Q: What does DFT (PBEsol) give for BaInAs in I4_1md?
A: The a-axis lattice constant is 4.876 Å, the length of lattice vector c is 15.74 Å, the mass per unit volume is 5.805 g/cc and the ⟨dNN⟩ is 2.943 Å.

Q: What does DFT (PBE) give for CrPdCuAs in I4_1/amd?
A: The a-axis lattice constant is 3.690 Å and the length of lattice vector c is 34.30 Å.

Task: estimate the DFT (PBE) result for ScTaB4 in Pmmm.
Answer: a-axis lattice constant 3.099 Å, unit cell dimension b 3.395 Å, length of lattice vector c 5.384 Å, mass per unit volume 7.889 g/cc, ⟨dNN⟩ 2.014 Å and shortest B–X distance (X in the first shell) 1.785 Å

Q: What does DFT (PBE) give for RbRu2Ge2 in Fddd (+1% biaxial strain in the (100) plane)?
A: The a-axis lattice constant is 6.685 Å, the unit cell dimension b is 10.74 Å, the length of lattice vector c is 12.49 Å, the mass per unit volume is 6.414 g/cc, the ⟨dNN⟩ is 2.629 Å and the shortest Ru–X distance (X in the first shell) is 2.422 Å.

Task: estimate the DFT (PBE) result for V6Co6C in Fd-3m.
Answer: a-axis lattice constant 10.57 Å

Q: What does DFT (PBE) give for CsAg3O2 in P-3m1?
A: The a-axis lattice constant is 5.794 Å, the length of lattice vector c is 5.665 Å, the mass per unit volume is 4.926 g/cc and the ⟨dNN⟩ is 2.356 Å.

Task: estimate the PBE+U result for LuCuCr3O8 in P3m1.
Answer: a-axis lattice constant 5.909 Å and length of lattice vector c 4.992 Å

Q: What does PBE+U give for Li2EuNdSi3 in Cmcm?
A: The a-axis lattice constant is 4.436 Å, the unit cell dimension b is 18.76 Å and the length of lattice vector c is 6.953 Å.

Task: estimate the DFT (PBEsol) result for ScInAl2N4 in Pm (+1.5% biaxial strain in the (100) plane).
Answer: a-axis lattice constant 5.043 Å, unit cell dimension b 3.341 Å, length of lattice vector c 5.963 Å, mass per unit volume 4.459 g/cc, ⟨dNN⟩ 1.955 Å and shortest Sc–X distance (X in the first shell) 2.077 Å

Q: What does r2SCAN meta-GGA give for WMoO6 in Pc?
A: The a-axis lattice constant is 7.266 Å, the unit cell dimension b is 5.375 Å, the length of lattice vector c is 5.516 Å, the mass per unit volume is 5.793 g/cc, the ⟨dNN⟩ is 1.789 Å and the angle between the a and c axes of the conventional cell is 90.94 degrees.

Q: What does DFT (PBEsol) give for AlGaV2Se8 in C2 (+0.75% biaxial strain in the (001) plane)?
A: The a-axis lattice constant is 7.767 Å, the unit cell dimension b is 10.23 Å, the length of lattice vector c is 7.674 Å, the mass per unit volume is 4.523 g/cc, the ⟨dNN⟩ is 2.301 Å and the shortest Se–X distance (X in the first shell) is 2.277 Å.

As measured, unstrained K3TaO8 (K3CrO8 type, I-42m) has a = 6.79, c = 7.9 Å.
Q: What does r2SCAN meta-GGA give for K3TaO8 in I-42m (+0.75% biaxial strain in the (001) plane)?
A: The a-axis lattice constant is 6.856 Å, the length of lattice vector c is 7.736 Å, the mass per unit volume is 3.892 g/cc, the ⟨dNN⟩ is 1.841 Å, the shortest K–X distance (X in the first shell) is 2.690 Å and the distance from K to its farthest first-shell neighbor is 2.802 Å.

Task: estimate the DFT (PBE) result for BaPbSn2O6 in Amm2 (-0.8% biaxial strain in the (001) plane).
Answer: a-axis lattice constant 8.247 Å, unit cell dimension b 5.832 Å, length of lattice vector c 5.949 Å, mass per unit volume 7.869 g/cc, ⟨dNN⟩ 2.182 Å and shortest Pb–X distance (X in the first shell) 2.444 Å

Q: What does DFT (PBEsol) give for CdHgSSe in P3m1?
A: The a-axis lattice constant is 4.236 Å, the length of lattice vector c is 6.906 Å, the mass per unit volume is 6.561 g/cc and the ⟨dNN⟩ is 2.562 Å.

Q: What does DFT (PBE) give for IrNi2Cu2Al5 in Cm (+2% biaxial strain in the (001) plane)?
A: The a-axis lattice constant is 12.28 Å, the unit cell dimension b is 4.115 Å, the length of lattice vector c is 6.791 Å, the mass per unit volume is 6.629 g/cc, the ⟨dNN⟩ is 2.468 Å and the shortest Al–X distance (X in the first shell) is 2.411 Å.

Q: What does DFT (PBE) give for Nb2CN in Pmmm (+0.75% uniaxial strain along [010])?
A: The a-axis lattice constant is 3.130 Å, the unit cell dimension b is 6.359 Å, the length of lattice vector c is 8.918 Å, the mass per unit volume is 7.927 g/cc, the ⟨dNN⟩ is 2.207 Å and the shortest C–X distance (X in the first shell) is 2.182 Å.

Task: estimate the DFT (PBE) result for In5P3As2 in R3m.
Answer: a-axis lattice constant 4.278 Å, length of lattice vector c 52.42 Å, mass per unit volume 4.898 g/cc and ⟨dNN⟩ 2.605 Å

Task: estimate the DFT (PBEsol) result for TiVO4 in P-42_1m (-3% uniaxial strain along [001]).
Answer: a-axis lattice constant 4.603 Å, length of lattice vector c 5.591 Å, mass per unit volume 4.565 g/cc, ⟨dNN⟩ 1.883 Å, shortest V–X distance (X in the first shell) 1.865 Å and distance from V to its farthest first-shell neighbor 1.944 Å

In experiments on unstrained SrHfO3 (orthorhombic perovskite, Pnma), the density is 7.6 g/cm³.
Task: estimate the DFT (PBEsol) result for strontium hafnium oxide (SrHfO3) in P4/mbm (-3% biaxial strain in the (110) plane).
Answer: a-axis lattice constant 5.683 Å, length of lattice vector c 4.017 Å, mass per unit volume 8.050 g/cc, ⟨dNN⟩ 2.135 Å, shortest O–X distance (X in the first shell) 2.008 Å and distance from O to its farthest first-shell neighbor 2.098 Å

Task: estimate the PBE+U result for CsVW2O9 in Cccm.
Answer: a-axis lattice constant 7.387 Å, unit cell dimension b 12.93 Å and length of lattice vector c 7.671 Å

Task: estimate the DFT (PBEsol) result for MnCo7 in P4/mmm.
Answer: a-axis lattice constant 3.467 Å, length of lattice vector c 6.930 Å, mass per unit volume 9.320 g/cc, ⟨dNN⟩ 2.450 Å, shortest Co–X distance (X in the first shell) 2.449 Å and distance from Co to its farthest first-shell neighbor 2.452 Å

Task: estimate the DFT (PBE) result for TaSi2CGe2 in P3m1.
Answer: a-axis lattice constant 3.538 Å, length of lattice vector c 19.93 Å, mass per unit volume 6.065 g/cc, ⟨dNN⟩ 2.176 Å, shortest C–X distance (X in the first shell) 1.926 Å and distance from C to its farthest first-shell neighbor 2.112 Å

Q: What does r2SCAN meta-GGA give for Ta2CN in P3m1?
A: The a-axis lattice constant is 3.251 Å, the length of lattice vector c is 5.886 Å, the mass per unit volume is 11.95 g/cc, the ⟨dNN⟩ is 2.036 Å, the shortest C–X distance (X in the first shell) is 2.039 Å and the distance from C to its farthest first-shell neighbor is 2.074 Å.

Task: estimate the DFT (PBE) result for In4Al4As7Sb in Pm (+1% biaxial strain in the (001) plane).
Answer: a-axis lattice constant 8.589 Å, unit cell dimension b 4.300 Å, length of lattice vector c 11.88 Å, mass per unit volume 4.592 g/cc, ⟨dNN⟩ 2.555 Å and shortest In–X distance (X in the first shell) 2.648 Å